Ti5Si3 (P63/mcm), Cr on Si's site / RPBE on r2SCAN geometries (remark: not checked against measurements) / Cr impurity formation energy, referenced to bulk Cr and bulk Si 2.92 eV
single interstitial Sb atom in a-AlN, q = +2, E$_{F}$ = E$_{g}$/2 above the VBM, average of the lowest-energy sites of all cells / HSE06 on r2SCAN geometries (remark: not checked against measurements; a learned potential made the glass; the glass settled further in some cells) / formation energy with μ_Sb set to the energy of an isolated Sb atom 0.56 eV
an extra Co atom in amorphous GeS2, charge +1, Fermi level at mid-gap, mean over cells' lowest sites / PBEsol on r2SCAN geometries (remark: not checked against measurements; a learned potential made the glass; the guest binds to a flaw of the glass in some cells; charge or spin leaves the guest in some cells) / solution energy relative to bulk Co 0.75 eV / formation energy with μ_Co set to the energy of an isolated Co atom -5.07 eV
single interstitial Co atom in a-TeO$_{2}$, net charge 0, mean of per-cell minimum-energy sites / PBEsol on r2SCAN geometries (remark: not checked against measurements; a learned potential made the glass) / solution energy relative to bulk Co 0.74 eV / formation energy with μ_Co set to the energy of an isolated Co atom -5.08 eV
W (tungsten) (Pm$\bar{3}$n), He in an interstitial position ($\mathrm{He_{i}}$), lowest-energy site, He coordinated by 4 W, relative to He gas / DFT (r2SCAN) (remark: not checked against measurements) / heat of solution without zero-point correction 5.74 eV / heat of solution with zero-point correction 5.83 eV
Nb$_{2}$N (diniobium nitride) (P$\bar{3}$1m), Ir-on-Nb substitution (IrNb) / RPBE on r2SCAN geometries (remark: not checked against measurements) / Ir impurity formation energy, referenced to bulk Ir and bulk Nb 2.54 eV
MoC (P-6m2), K on Mo's site / optB86b-vdW on r2SCAN geometries (remark: not checked against measurements) / K impurity formation energy, referenced to bulk K and bulk Mo 9.79 eV
an extra In atom in amorphous Ru50Ti50, relaxed from the largest voids, mean over sites / RPBE on r2SCAN geometries (remark: not checked against measurements; a learned potential made the glass) / solution energy relative to bulk In 0.36 eV
single interstitial Mn atom in a-Si$_{2}$N$_{2}$O, net charge 0, mean of per-cell minimum-energy sites / PBEsol on r2SCAN geometries (remark: not checked against measurements; a learned potential made the glass; the guest binds to a flaw of the glass in some cells; the glass settled further in some cells; this method may prefer other sites) / solution energy relative to bulk Mn 1.42 eV / formation energy with μ_Mn set to the energy of an isolated Mn atom -3.13 eV
TaB2 (P6/mmm), Ni on B's site / DFT (r2SCAN) (remark: not checked against measurements; the ideal crystal is unstable in this method) / Ni impurity formation energy, referenced to bulk Ni and bulk B -0.68 eV
Ni$_{2}$Al$_{3}$ (P$\bar{3}$m1), one B atom captured by the Al monovacancy, Al vacancy plus B, lowest of the inequivalent sites, 6 Ni and 6 Al around it, vacancy formation energy included, B from α-rhombohedral B, removed Al relative to pure Al / r2SCAN+rVV10 on rescaled r2SCAN geometries (remark: not checked against measurements) / heat of solution without zero-point correction 2.07 eV
IrAl (Pm-3m), V on Al's site / optB86b-vdW on r2SCAN geometries (remark: not checked against measurements) / V impurity formation energy, referenced to bulk V and bulk Al 1.58 eV
an extra Ta atom in amorphous Al2O3, charge +4, Fermi level at mid-gap, mean over cells' lowest sites / DD-PBE0 on r2SCAN geometries (remark: not checked against measurements; a learned potential made the glass) / formation energy with μ_Ta set to the energy of an isolated Ta atom -7.72 eV
added Ir atom in a-Si:H (H content 10 at.%), q = +1, E$_{F}$ = E$_{g}$/2 above the VBM, average of the lowest-energy sites of all cells / DD-PBE0 on r2SCAN geometries (remark: not checked against measurements; a learned potential made the glass; the glass settled further in some cells) / formation energy with μ_Ir set to the energy of an isolated Ir atom -7.85 eV
MoP (molybdenum phosphide) (P$\bar{6}$m2), Cr in an interstitial position ($\mathrm{Cr_{i}}$) / DFT (r2SCAN) (remark: not checked against measurements) / solution energy of Cr relative to bulk Cr 5.03 eV
TaN (tantalum nitride) (P$\bar{6}$m2), Be in an interstitial position ($\mathrm{Be_{i}}$) / RPBE on r2SCAN geometries (remark: not checked against measurements) / solution energy of Be relative to bulk Be 3.12 eV
Fe dissolved interstitially in a-SiCN:H with 39% H, q = -1, E$_{F}$ = E$_{g}$/2 above the VBM, average of the lowest-energy sites of all cells / DD-PBE0 on r2SCAN geometries (remark: not checked against measurements; the glass is a bond-switching model) / formation energy with μ_Fe set to the energy of an isolated Fe atom -0.77 eV
Ni2Si (Pnma), Mo on Si's site / RPBE on r2SCAN geometries (remark: not checked against measurements) / Mo impurity formation energy, referenced to bulk Mo and bulk Si 2.69 eV
MoN (Pnma), Sn on Mo's site / PBEsol on r2SCAN geometries (remark: not checked against measurements; the perfect host can distort, which makes this less sure) / Sn impurity formation energy, referenced to bulk Sn and bulk Mo 4.25 eV
IrSi (iridium monosilicide) (Pnma), Ni-on-Si substitution (NiSi), chemical-potential range limited by precipitation of the pure elements or by vacancies forming spontaneously, without other compounds as competing phases / optB86b-vdW on r2SCAN geometries (remark: not checked against measurements) / solution energy of Ni under Ir-rich conditions, relative to bulk Ni 1.37 eV / solution energy of Ni under Si-rich conditions, relative to bulk Ni 2.66 eV
Ta4N3 (I4/mmm), In on Ta's site, vacancy-ordered rock-salt structure, the lowest of the inequivalent sites / DFT (r2SCAN) (remark: not checked against measurements; the ideal crystal is unstable in this method) / In impurity formation energy, referenced to bulk In and bulk Ta 3.40 eV
extra Ga atom in densified amorphous SiO$_{2}$, q = +3, E$_{F}$ = E$_{g}$/2 above the VBM, average of the lowest-energy sites of all cells / HSE06 on r2SCAN geometries (remark: not checked against measurements; the glass is a bond-switching model) / formation energy with μ_Ga set to the energy of an isolated Ga atom 2.23 eV
NbSi$_{2}$ (niobium disilicide) (P6$_{2}$22), Ru-on-Si substitution (RuSi), chemical-potential range limited by precipitation of the pure elements or by vacancies forming spontaneously, without other compounds as competing phases / DFT (r2SCAN) (remark: not checked against measurements) / solution energy of Ru under Nb-rich conditions, relative to bulk Ru 1.11 eV / solution energy of Ru under Si-rich conditions, relative to bulk Ru 1.91 eV
excess Co atom in BPSG with B:P:Si = 3:2:14, q = +2, E$_{F}$ = E$_{g}$/2 above the VBM, average of the lowest-energy sites of all cells / PBEsol on r2SCAN geometries (remark: not checked against measurements; the glass is a bond-switching model) / solution energy relative to bulk Co 3.99 eV / formation energy with μ_Co set to the energy of an isolated Co atom -1.83 eV